Simulation summary

interstitial H in amorphous InGaZnO4, 168-atom sample no. 6, Fermi level at the conduction band minimum, against ½H2 by HSE06 (relaxed in HSE06) (remark: a learned potential made the glass; not checked against measurements) => defect formation energy at the lowest-energy site, q = +1 -1.01 eV, formation energy E_f at the most favorable site for charge -1, with the -1 state restricted to the hydride 0.84 eV, energy of formation at the most favourable site as a hydroxyl group with two neighbouring trapped electrons (charge -1) 0.52 eV